Crystal	Space group	Case	Method	Remark	Surface energy [J/m²]
Ag3Sn	Pmmn	(100)-oriented surface, thickness t = 9.5 Å	PET-OMat-S (machine-learned potential)	-	0.53
Hf2TiN3	Immm	(001) surface, 14.2 Å film	PET-MAD-S 1.6 (machine-learned potential)	-	3.00
MgRuN2	R3m	(11-20) surface, 9.8 Å film	SevenNet-l3i5 (machine-learned potential)	-	0.59
LiCuO2	C2/m	(100)-oriented surface, thickness t = 10.0 Å	WC	-	0.45
NaBeAs	P6_3/mmc	(11-20)-oriented surface, thickness t = 7.6 Å	PET-OMAD-S (machine-learned potential)	-	0.91
TaNbCN	R3m	(11-20)-oriented surface, thickness t = 9.4 Å	PBEsol	-	2.98
TiSnO4	I-4m2	(100)-oriented surface, thickness t = 7.7 Å	MACE-MPA-0 (machine-learned potential)	-	0.62
Pb5S3Se2	Immm	(010)-oriented surface, thickness t = 12.2 Å	PET-MAD-S 1.6 (machine-learned potential)	-	0.16
KSbS2	C2/c	(001)-oriented surface, thickness t = 11.9 Å	r2SCAN	doubtful: it includes the strain energy of another functional's geometry	0.16
TaNbO5	P2_1/m	(010)-oriented surface, thickness t = 3.8 Å	r2SCAN	doubtful: it includes the strain energy of another functional's geometry	0.63
MnAu2Al	Fm-3m	(110) surface, 4.4 Å film	PBEsol	-	1.18
Zn2SnO4	Pbam	(010) surface, 14.6 Å film	SevenNet-l3i5 (machine-learned potential)	-	0.41